DFT results

- Ru [P6_3/mmc], F_i diffusion, highest TS for [001] diffusion, F–Ru coordination number 3: r²SCAN shortest F-Ru distance 1.90 Å, distance of F from the nearest ideal Ru site 1.56 Å, length of F's hop 1.27 Å